Computed values

Task: estimate the RPBE//r2SCAN+rVV10 result for the reaction Ta-O-H* + SiH(NMe2)3 → Ta-O-SiH(NMe2)2* + HNMe2 (next cycle's ligand exchange; following O-H* + TaCl5 → O-TaCl4* + HCl and then O-TaCl4* + H2O → O-TaCl3(OH)* + HCl and then O-TaCl3(OH)* + H2O → O-TaCl2(OH)2* + HCl and then O-TaCl2(OH)2* + H2O → O-TaCl(OH)3* + HCl and then O-TaCl(OH)3* + H2O → O-Ta(OH)4* + HCl; the grafted Ta is bonded to one O and one OH of the surface) on (101) face of α-cristobalite (SiO₂) bearing 4.9 single silanols (≡Si–OH) per square nanometre (A_cell = 1.63 nm²) (remark: not checked against measurements).
Answer: pre-reaction adsorption energy (negative = energetically favorable) 0.16 eV, ΔE from infinitely separated reactants to infinitely separated products -0.66 eV, E_rxn at the preferred site among those considered (non-interacting reactants to non-interacting products) -0.51 eV, reaction energy ΔEr before product desorption, referenced to the separated reactants -0.34 eV and gaseous product desorption energy -0.32 eV

Q: What does rev-vdW-DF2//r2SCAN+rVV10 give for the etch step (*Si)(*SiH)2Si• + CHF3(g) → (*Si)(*SiH)2SiF + CHF2(g) (the dangling bond taking F from CHF3) on H-terminated Si(110) (one H per surface Si atom) (A_cell = 1.25 nm²) (remark: not checked against measurements)?
A: The energy of adsorption before reaction (negative = favourable) is -0.17 eV, the relative energy of the separated products (separated reactants = 0) is -0.28 eV, the reaction energy before product desorption (relative to isolated reactants) is -0.41 eV and the desorption energy of the gas-phase product is 0.13 eV.

Q: What does ωB97M-V//r2SCAN+rVV10 give for the reaction Ge2H6(g) + Cl* → GeH3* + GeH3Cl(g) (exchange with a surface group; the two bonds swap partners) at a surface Ge atom on Cl-covered Ge(001)-2×1 (2.56 nm² cell) (remark: not checked against measurements)?
A: The ΔE_ads before reaction (negative if bound) is -0.28 eV, the reaction energy after desorption of the gaseous product, relative to the separated reactants is -0.45 eV, the energy of the adsorbed products relative to the separated reactants, before desorption is -0.80 eV and the product desorption energy is 0.35 eV.

Q: What does rev-vdW-DF2//r2SCAN+rVV10 give for the etch step (*N)2(*NH)SiF + H2O(g) → (*N)2SiF(OH)···*NH2 (H2O adding across the Si-N back bond (to *NH)) on amorphous Si₃N₄ functionalized with NH₂ (4.3/nm²) and NH (4.3/nm²) (reactive Si (initial bond lengths to F, N, N, N of 1.61, 1.70, 1.78, 1.82 Å), 1.16 nm² supercell) (remark: not checked against measurements; one patch of a glass that a learned potential made; one site of one small amorphous model; the surface is metastable, as it has a lower form)?
A: The energy of adsorption before reaction (negative = favourable) is -0.65 eV.

Q: What does rev-vdW-DF2//r2SCAN+rVV10 give for the reaction In(CH3)3(g) → In(CH3)2* + CH3* (dissociative adsorption) at the two atoms of one dimer (bare As and bare As) on clean InAs(001)-β2(2×4) (top-layer dimer, 2.96 nm² cell) (remark: not checked against measurements)?
A: The ΔE_ads before reaction (negative if bound) is -0.62 eV and the E_rxn (product vs. separated reactants) is -1.33 eV.

Task: estimate the HSE06-D3(BJ)//r2SCAN+rVV10 result for the ligand transfer F* + SiH4 → H* + SiH3F, which hands H to a top Li atom (originally bonded to 5 F) on LiF(100) (1.18 nm² slab cell) (remark: not checked against measurements).
Answer: adsorption energy of the reactant in the initial state, negative when bound -0.35 eV and overall reaction energy for the lowest-energy surface structure found, separated reactants to separated products 1.44 eV

Q: What does RPBE//r2SCAN+rVV10 give for the reaction O-H* + SiI4 → O-SiI3* + HI (first ligand exchange) on hydroxylated monoclinic HfO₂(1̄11), with 2.3 terminal OH and 2.3 bridging OH per nm² (A_cell = 1.31 nm²) (remark: not checked against measurements; includes a rearrangement of the surface; the reference surface relaxed to a lower form; the surface rearranged as it relaxed)?
A: The pre-reaction adsorption energy (negative = energetically favorable) is 0.43 eV.

Q: What does r2SCAN+rVV10 give for the reaction GeH4(g) + H* → GeH3* + H2(g) (exchange with a surface group; the molecule's H atom bonds to the surface group's H atom, and the rest of the molecule stays on the surface) at a surface N adatom on 2×2-reconstructed InN(0001) surface with N adatoms and H coverage (in-plane supercell area 1.30 nm²) (remark: not checked against measurements)?
A: The ΔE_ads before reaction (negative if bound) is -0.34 eV, the reaction energy after desorption of the gaseous product, relative to the separated reactants is 0.02 eV, the energy of the adsorbed products relative to the separated reactants, before desorption is -0.07 eV and the product desorption energy is 0.09 eV.

Task: estimate the RPBE//r2SCAN+rVV10 result for the ligand transfer F* + AlCl(CH3)2 → Cl* + AlF(CH3)2, which hands Cl to a top In atom (originally bonded to 3 O and 3 F) on fluorinated bixbyite In2O3(111), with 3.4 F per nm² (1.78 nm² cell) (remark: not checked against measurements; the reagent may bind far more strongly at the surface's O).
Answer: adsorption energy of the reactant in the initial state, negative when bound -1.17 eV

Task: estimate the r2SCAN+rVV10 result for the reaction O-H* + TiCp(NMe2)3 → O-Ti(C5H5)(NMe2)2* + HNMe2 (first ligand exchange) on hydroxylated α-phase Al₂O₃(0001) at 15.3 bridging OH per nm² (A_cell = 1.37 nm²) (remark: not checked against measurements).
Answer: pre-reaction adsorption energy (negative = energetically favorable) -1.04 eV, E_rxn at the preferred site among those considered (non-interacting reactants to non-interacting products) -0.43 eV and reaction energy ΔEr before product desorption, referenced to the separated reactants 0.40 eV

Q: What does r2SCAN+rVV10 give for the ligand transfer F* + CH3OH → OCH3* + HF, which hands OCH3 to a top Zr atom (originally bonded to 6 F) on β-phase ZrF₄(100) (1.54 nm² slab cell) (remark: not checked against measurements)?
A: The adsorption energy of the reactant in the initial state, negative when bound is -1.55 eV, the ΔEr from isolated reactants to desorbed products is -0.05 eV, the ΔE from separated reactants to adsorbed products, prior to desorption is -0.47 eV and the E_des of the gaseous product is 0.43 eV.

Q: What does HSE06-D3(BJ)//r2SCAN+rVV10 give for the etch step SF6(g) → F and SF5, at the surface (SF6 breaking its S-F bond) on bare zinc-blende ZnS(110) (1.22 nm² slab cell) (remark: not checked against measurements)?
A: The adsorption energy of the reactant in the initial state, negative when bound is -0.29 eV and the energy of reaction at the most stable site found, referenced to the separated reactants is 0.94 eV.

Task: estimate the r2SCAN+rVV10 result for the etch step CHF3(g) → CHF2 (on 1 P) + F (on 1 Ga) (CHF3 breaking its C-F bond) on bare GaP(110) surface (1.25 nm² slab cell) (remark: not checked against measurements).
Answer: adsorption energy of the reactant in the initial state, negative when bound -0.33 eV and product energy with respect to the separated reactants -1.00 eV

Q: What does HSE06-D3(BJ)//r2SCAN+rVV10 with a ωB97M-V cluster correction give for the etch step (*C)3Si• + COF2(g) → (*C)3SiF + COF(g) (the dangling bond taking F from COF2) on 4H-SiC(0001), with one H on each top Si atom (0.98 nm² cell) (remark: not checked against measurements; on the hexagonally stacked one of this polytype's two terraces)?
A: The energy of adsorption before reaction (negative = favourable) is -0.14 eV, the relative energy of the separated products (separated reactants = 0) is -1.47 eV, the reaction energy before product desorption (relative to isolated reactants) is -1.63 eV and the desorption energy of the gas-phase product is 0.16 eV.

Task: estimate the RPBE//r2SCAN+rVV10 result for the etch step CHF3(g) → CF2 (near the surface, with no covalent bond to it) + F (on 2 Zr) + H (on 1 O) (CHF3 breaking its C-F bond) on clean (001)-oriented slab of monoclinic ZrO₂ (1.07 nm² slab cell) (remark: not checked against measurements; the surface is metastable, as it has a lower form).
Answer: adsorption energy of the reactant in the initial state, negative when bound 0.14 eV and product energy with respect to the separated reactants 0.41 eV

Q: What does r2SCAN+rVV10 give for the etch step *GaBr + HBr(g) → *GaBr-Br + H (on 1 As), where Br is shared with Ga (HBr splitting its H-Br bond; once the site has reacted with 1 HBr) on bare (110) surface of GaAs (A_cell = 1.35 nm²) (remark: not checked against measurements)?
A: The energy of adsorption before reaction (negative = favourable) is -0.77 eV and the energy of reaction (infinitely separated reactants to product) is -0.55 eV.